First-principles data

We ran MS1 on a (11-20) film of BaGeAs (about 9 Å thick, with Sb for the outermost As) and found that its DOS near E_F (about ±0.2 eV) is 0.371 states/eV per atom.

When the S(Te) defect in SbSc2Te [P4/mmm, tetragonal] (1 in 8) is calculated with r2SCAN meta-GGA (remark: doubtful), the DOS near E_F (about ±0.4 eV) is 0.464 states/eV per atom.

When the (100) surface of Co2Cu5 [Immm] (3.7 Å film) is calculated with PET-OMat-S (machine-learned potential), the surface energy γ is 1.88 J/m2.

We ran MS2 on the Cd(Ag) defect in Ag2CaSe2 [P-3m1, trigonal] (1 in 12) and found that its calculated largest gap near E_F is 0.709 eV and its calculated gap between the highest occupied and lowest unoccupied levels is 0.000 eV.

When the (11-20) surface of CdSnS2 [P63mc] (9.9 Å film) is calculated with HISS, the E_vac − E_CBM is 3.54 eV.

When the neutral Nb(i) defect in AgIn2Nb [P4/mmm, tetragonal] (32-atom cell) is calculated with rev-vdW-DF2, the DOS near E_F (about ±0.4 eV) is 0.517 states/eV per atom.

We ran r2SCAN meta-GGA on a (110) slab of CN3Zr4 [P4/mmm, tetragonal] (9.2 Å film) and found that its surface energy γ is 1.57 J/m2.

When the neutral V(Fe) defect in CuFe2InSe4 [I-42m, tetragonal] (32-atom cell) is calculated with r2SCAN meta-GGA, the avg. 1NN radial relaxation around the defect (+ outward, − inward) is -0.078 Å and the maximum displacement of a host atom from its unrelaxed position is 0.109 Å.